Calculated properties

Calculations on the reaction 5 TiI4(g) + 29/3 SiH3CH3(g) → Ti5Si3(s) + 20/3 SiI3CH3(g) + 13 H2(g) + 3 CH4(g) with ωB97M-V with measured sublimation enthalpies and rev-vdW-DF2's formation energy of the solid (remark: this method missed its lab check) yield a ΔH(298 K) of reaction of -6.00 eV.
Calculations on the reaction Ni(Me-amd)2(g) + 15/2 O2(g) → Ni(s) + 4 CO2(g) + 4 HCN(g) + 7 H2O(g) (Me-amd: N,N'-dimethylacetamidinate) with ωB97M(2) with measured sublimation enthalpies (remark: the same calculation in ωB97M-V missed its lab check) yield a ΔH(298 K) of reaction of -28.42 eV.
Calculations on the reaction 1/2 [Cu(Me-amd)]2(g) → Cu(s) + 1/2 HMe-amd(g) + 1/2 CH3CHNCH3(g) + 1/2 HCN(g) (HMe-amd: N,N'-dimethylacetamidine, Me-amd: N,N'-dimethylacetamidinate) with ωB97M(2) with measured sublimation enthalpies (remark: the same calculation in ωB97M-V missed its lab check) yield a ΔH(298 K) of reaction of 0.53 eV.
With CCSD(T) with measured sublimation enthalpies and rev-vdW-DF2's formation energy of the solid, we obtain for the reaction 7 AlH3(N(CH3)3)(g) + 4 Ti(CH3)Cl3(g) → Al3Ti(s) + 3 TiCl4(g) + 4 AlH2(CH3)(g) + 7 N(CH3)3(g) + 13/2 H2(g) a ΔH(298 K) of reaction of 2.78 eV.
With CCSD(T) with measured sublimation enthalpies, we obtain for the reaction Ru(CH2CHCHCH2)(CO)3(g) + 0.6136 chd(g) → Ru(s) + 21/22 C6H6(g) + 19/22 CH2CHCHCH2(g) + 3/2 CO2(g) (chd: 1,3-cyclohexadiene) a ΔH(298 K) of reaction of -0.78 eV.
With ωB97M-V with measured sublimation enthalpies, we obtain for the reaction WO2Cl2(g) + 8/3 BH3(g) → W(s) + 2/3 BCl3(g) + 2 BH2OH(g) + H2(g) (remark: this method missed its lab check) a ΔH(298 K) of reaction of -4.54 eV.
With ωB97M(2) with measured sublimation enthalpies, we obtain for the reaction Rh(Me-amd)(CO)2(g) + AlH3(N(CH3)3)(g) → Rh(s) + AlH2(Me-amd)(g) + N(CH3)3(g) + 2 CO(g) + 1/2 H2(g) (Me-amd: N,N'-dimethylacetamidinate) (remark: the same calculation in ωB97M-V missed its lab check) a ΔH(298 K) of reaction of -0.08 eV.
With ωB97M-V with measured sublimation enthalpies and rev-vdW-DF2's formation energy of the solid, we obtain for the reaction 1/2 [ScCl3]2(g) + 5/2 SiH2I2(g) → ScSi(s) + 3/2 SiCl2(g) + 5/2 H2(g) + 5 I(g) (remark: this method missed its lab check) a ΔH(298 K) of reaction of 11.39 eV.
Calculations on the reaction Ti(CH3)2Cp2(g) + 4 SiH3Cl(g) → TiSi2(s) + 2 SiCl2(g) + 5 C2H4(g) + 2 CH4(g) with CCSD(T) with measured sublimation enthalpies and rev-vdW-DF2's formation energy of the solid yield a ΔH(298 K) of reaction of 1.34 eV.
With CCSD(T) with measured sublimation enthalpies and rev-vdW-DF2's formation energy of the solid, we obtain for the reaction 5 Al(CH3CH(CH2)CH3)3(g) + TiI4(g) → TiAl(s) + 4 Al(CH3CH(CH2)CH3)2I(g) + 7 CH3C(CH2)CH3(g) + 7/2 H2(g) a ΔH(298 K) of reaction of 3.05 eV.
With ωB97M(2) with measured sublimation enthalpies, we obtain for the reaction Co(iPr-amd)2(g) + Si2H6(g) → Co(s) + 2 SiH3N(C(CH3)(NCH(CH3)2))(CH(CH3)2)(g) (iPr-amd: N,N'-diisopropylacetamidinate) (remark: the same calculation in ωB97M-V missed its lab check) a ΔH(298 K) of reaction of -1.74 eV.
With ωB97M-V with measured sublimation enthalpies and rev-vdW-DF2's formation energy of the solid, we obtain for the reaction 2 Ni(iPr-amd)2(g) + 7 AlI3(g) + 13/2 H2(g) → Ni2Al3(s) + 4 Al(iPr-amd)I2(g) + 13 HI(g) (iPr-amd: N,N'-diisopropylacetamidinate) (remark: this method missed its lab check) a ΔH(298 K) of reaction of -1.62 eV.